{"compound": "rhombohedral titanium chromium iron silicide (Ti6CrFe14Si7)", "space_group": "R-3", "method": "r²SCAN", "formation energy from the elements [eV atom⁻¹]": -0.46}
{"compound": "cubic Ba-Tl-Bi compound BaTlBi", "space_group": "F-43m", "method": "r2SCAN+rVV10", "formation energy from the elements [eV atom⁻¹]": -0.41}